First-principles data

Q: What does GGA-PBEsol give for Y$_2$Ni$_2$Si (Immm, no. 71)?
A: The energy of formation is -0.7 eV/atom.

Task: estimate the LDA (VWN) result for NiIn$_4$Ag (P4/mmm, no. 123).
Answer: theoretical band gap 0.0 eV

Q: What does r²SCAN+D3(BJ) give for Mg2Al2Se3Te2 (P-3m1)?
A: The volume is 26 Å³/atom.

Q: What does r²SCAN give for Fe5BGe2 (I4/mcm) (+1% biaxial strain in the (100) plane)?
A: The density of states within about 0.4 eV of the Fermi level is 0.624 states/eV per atom, the spin polarisation near the Fermi level is -48.81 %, the largest spin moment on one atom is 2.520 μB, the energy relative to the unstrained cell is 1.532 meV/atom and the mean in-plane stress, positive in tension is 2.237 GPa.

Task: estimate the WC result for TiTcNiAl (F-43m) (on the lattice of TiTcPtAl).
Answer: density of states within about 0.2 eV of the Fermi level 0.212 states/eV per atom, mean Fermi velocity 2.585 10⁵ m/s and largest spin moment on one atom 0.000 μB

Task: estimate the rev-vdW-DF2 result for ordered HfSe$_{1.8}$Te$_{0.2}$ (P3m1, no. 156) (ε$_{biax}$ = +1% in the (0001) plane).
Answer: density of states within about 0.4 eV of the Fermi level 0.180 states/eV per atom, energy relative to the unstrained cell 1.722 meV/atom and mean in-plane stress, positive in tension 1.179 GPa

Task: estimate the DFT-LDA result for BaSrZr$_2$O$_6$ (Amm2, no. 38).
Answer: theoretical band gap 3.2 eV

Task: estimate the HSE result for TaNbCo4 (P-6m2) (remark: doubtful: it includes the strain energy of another functional's geometry).
Answer: energy of formation -0.1 eV/atom